{"formula": "ThPO3F3", "sg": "Cc", "case": "shells: F 2p O 2p", "xc": "PBE-1/2 on F 2p and O 2p", "excess of the least direct gap over the band gap in PBE-1/2 on F 2p and O 2p [eV]": 0.00}
{"formula": "monoclinic ThSO4F2", "sg": "C2/c", "case": "shells: F 2p O 2p", "xc": "PBE-1/2 on F 2p and O 2p", "excess of the least direct gap over the band gap in PBE-1/2 on F 2p and O 2p [eV]": 0.06}